First-principles data

At the DD-PBE0 on HSE06 geometries level, Si on Ga's site next to a vacancy of Ga in wurtzite GaN (space group P63mc) (charge -1, spin 1/2, about C1 symmetry, nucleus: Ga with 4 N at 1.94 to 1.96 Å, 4.74 Å from the atom with the most spin) (remark: the isotropic part lacks core polarization) shows an isotropic ⁶⁹Ga hyperfine coupling a of 7.98 MHz and an axial ⁶⁹Ga hyperfine coupling b (A∥ = a + 2b) of 2.01 MHz.